Computed values

r2SCAN run on Sc₆Ir₅Zn [Immm] (remark: metallic, and in good metals electrons carry most of the heat) finished: B/G ratio = 2.35, speed of sound (longitudinal) = 4.84 km/s, speed of sound (transverse waves) = 2.53 km/s, Debye-averaged speed of sound = 2.83 km/s, characteristic Debye temperature Θ = 329 K, minimum phonon thermal conductivity = 0.84 W/(m K)
HSE06 run on Tl₄AtBr₃ [Cmmm] finished: theoretical bandgap energy = 2.35 eV